LaF3(0001), top La atom (originally bonded to 9 F) carrying 1 CH3 (the surface has 1 F fewer), 1.33 nm² cell; r²SCAN+rVV10; La Bader charge 2.34 e; summed ligand Bader charge -0.65 e; outward relaxation of the La atom -0.01 Å; minimum La-surface bond length 2.38 Å; number of remaining La–surface bonds 8